Computed values

1. RuPdCu in R-3m, No. 166: r2SCAN formation energy 0.03 eV per atom
2. Co4SiP3 (10-1) in Pm, No. 6: r2SCAN adsorption energy of whole H2 in r2SCAN -0.43 eV
3. Sr7CuBi2 in Cmc2_1, No. 36: r2SCAN+rVV10 magnetic moment 0.10 μB per atom
4. Sr4GaSn11O16 in P1, No. 1: HSE06 computed band gap with spin-orbit coupling 1.39 eV, density 5.54 g/cm³, energy above competing phases 123 meV/atom